First-principles data

According to rev-vdW-DF2, the elementary step HCOOH(ad) → HCOO(ad) + H(ad) on acac-modified Ru(0001) (ligand density 2.5 nm⁻²) (1.59 nm² cell, acac: acetylacetonate) (remark: this method missed its lab check on clean surfaces' barriers; the clean surface's cell may differ in width) has an energy of the transition state less that on the clean surface, both relative to the gas of 0.19 eV.
According to r2SCAN+rVV10//rev-vdW-DF2, Rh(hfac)(CO)2* → Rh(hfac)(CO)* + CO* on Rh(211) at 11.2 B per nm² precoverage (1.78 nm² cell, hfac: hexafluoroacetylacetonate) (remark: the same calculation in rev-vdW-DF2 missed its lab check on clean surfaces' barriers; the slab's lower magnetic state isn't used; it binds differently on the clean surface) has an energy of the transition state less that on the clean surface, both relative to the gas of 0.84 eV.
According to optB88-vdW//rev-vdW-DF2, *Al(CH3)Cl decomposition to *AlCl + *CH3 over the Al-terminated (110) facet of Al3Ta already covered by 9.3 C adatoms per nm² (1.4 nm² cell) (remark: the same calculation in rev-vdW-DF2 missed its lab check on clean surfaces' barriers; the layer has a lower arrangement that the search missed; the surface itself rearranges; the search may have missed a lower arrangement of the layer; may include a further rebuilding of the surface; the clean surface was searched harder than the layer; only an estimate, as no saddle converged) has an energy of the transition state less that on the clean surface, both relative to the gas of -1.43 eV.
At the RPBE//rev-vdW-DF2 level, the dissociation of adsorbed HCOOH into adsorbed HCOO and H on Mo(110) at an EtCp precoverage of 2.3 nm⁻² (1.75 nm² cell) (remark: the clean surface's cell may differ in width) shows an energy of the transition state less that on the clean surface, both relative to the gas of 0.08 eV.
At the RPBE//rev-vdW-DF2 level, the reaction Ir(MeCp)(chd)* → Ir(chd)* + (MeCp)* on Ir(111) precovered with 5.6 CO per nm² (1.61 nm² cell, chd: 1,3-cyclohexadiene) (remark: the clean surface's value is doubtful; DFT didn't follow the whole path; it binds differently on the clean surface; the clean surface's cell may differ in width) shows an energy of the transition state less that on the clean surface, both relative to the gas of 0.85 eV.
According to RPBE//rev-vdW-DF2, the reaction TiI4* → TiI3* + I* on Si-terminated C54-TiSi2(111) precovered with 17.6 H per nm² (1.36 nm² cell) (remark: the layer has a lower arrangement that the search missed; the saddle has no imaginary mode on a rigid slab; the surface itself rearranges; the layer rearranges into a lower form than its reference; the search may have missed a lower arrangement of the layer; may include a further rebuilding of the surface; it binds differently on the clean surface; the clean surface's value is doubtful) has an energy of the transition state less that on the clean surface, both relative to the gas of 1.54 eV.
According to RPBE//rev-vdW-DF2, the cleavage of SiH2Cl2* into SiHCl2* and H* on the (100) face of Co/Si-terminated CoSi predosed with 1.3 iPr-amd per square nanometre (1.56 nm² cell, iPr-amd: N,N'-diisopropylacetamidinate) (remark: the clean surface's value is doubtful; the clean surface's cell may differ in width) has an energy of the transition state less that on the clean surface, both relative to the gas of 0.50 eV.
According to rev-vdW-DF2, the reaction AlH3(N(CH3)3)* → AlH2(N(CH3)3)* + H* on Al-terminated RuAl(100) precovered with 1.9 dmbd per nm² (1.61 nm² cell, dmbd: 2,3-dimethylbutadiene) (remark: this method missed its lab check on clean surfaces' barriers; the clean surface's cell may differ in width) has an energy of the transition state less that on the clean surface, both relative to the gas of 0.33 eV.
According to r2SCAN+rVV10//rev-vdW-DF2, Al(CH3)2Cl* → Al(CH3)2* + Cl* on Al/Rh-terminated RhAl(110) with 7.9 preadsorbed CH3 per nm² (1.01 nm² cell) (remark: the same calculation in rev-vdW-DF2 missed its lab check on clean surfaces' barriers; the saddle has no imaginary mode on a rigid slab; the layer rearranges into a higher form than its reference, and a lower one may exist; it binds differently on the clean surface) has an energy of the transition state less that on the clean surface, both relative to the gas of 3.33 eV.
At the r2SCAN+rVV10//rev-vdW-DF2 level, the reaction SiH2Cl2* → SiH2Cl* + Cl* on Si-terminated PtSi(011) (axes b < a < c) precovered with 15.8 Si per nm² (1.58 nm² cell) (remark: the same calculation in rev-vdW-DF2 missed its lab check on clean surfaces' barriers; the search may have missed a lower arrangement of the layer; it binds differently on the clean surface) shows an energy of the transition state less that on the clean surface, both relative to the gas of 0.16 eV.
According to r2SCAN+rVV10//rev-vdW-DF2, the step Cu(acac)2* → Cu(CH3C(O)CHC(CH2)O)(acac)* + H* on an Al-terminated θ-CuAl2(001) slab carrying 2.7 preadsorbed CH3CH(CH2)CH3 per nm² (1.83 nm² cell, acac: acetylacetonate) (remark: the same calculation in rev-vdW-DF2 missed its lab check on clean surfaces' barriers; the surface itself rearranges; the layer rearranges into a higher form than its reference, and a lower one may exist; the search may have missed a lower arrangement of the layer; the clean surface was searched harder than the layer) has an energy of the transition state less that on the clean surface, both relative to the gas of -0.36 eV.
According to r2SCAN+rVV10//rev-vdW-DF2, the decomposition of SiH3CH3* to SiH2CH3* + H* over silicon-terminated tetragonal MoSi2(112) with preadsorbed chlorine (8.1 atoms/nm²) (1.24 nm² cell) (remark: the same calculation in rev-vdW-DF2 missed its lab check on clean surfaces' barriers; the layer has a lower arrangement that the search missed; the surface itself rearranges; the layer rearranges into a higher form than its reference, and a lower one may exist; may include a further rebuilding of the surface; it binds differently on the clean surface) has an energy of the transition state less that on the clean surface, both relative to the gas of 1.22 eV.
According to optB88-vdW//rev-vdW-DF2, the reaction NiCp(NO)* → Ni(cyclo[CCHCHCHCH])(NO)* + H* on Ni/Si-terminated NiSi(111) precovered with 1.9 (Cp) per nm² (1.54 nm² cell) (remark: the same calculation in rev-vdW-DF2 missed its lab check on clean surfaces' barriers; the clean surface's cell may differ in width) has an energy of the transition state less that on the clean surface, both relative to the gas of -0.22 eV.
According to optB88-vdW//rev-vdW-DF2, WOCl4* → WCl4* + O* on the Si-terminated tetragonal WSi2(112) surface with 4.8 CH3/nm² preadsorbed (1.24 nm² cell) (remark: the same calculation in rev-vdW-DF2 missed its lab check on clean surfaces' barriers; the clean surface was searched harder than the layer; it binds differently on the clean surface) has an energy of the transition state less that on the clean surface, both relative to the gas of 1.64 eV.
At the optB88-vdW//rev-vdW-DF2 level, the reaction Ni(PF3)* → Ni* + PF3* on Ni-terminated δ-Ni2Si(100) (axes b < a < c) precovered with 15.3 Si per nm² (1.05 nm² cell) (remark: the same calculation in rev-vdW-DF2 missed its lab check on clean surfaces' barriers; it binds differently on the clean surface; the clean surface's value is doubtful) shows an energy of the transition state less that on the clean surface, both relative to the gas of 0.47 eV.